First-principles data

Na₉Li₁₉Si₇O₂₈ in P1, species: CO2 by r2SCAN meta-GGA -> exothermicity of the CO₂ uptake reaction 1.79 eV per molecule, first-step gravimetric CO₂ capacity 14.1 %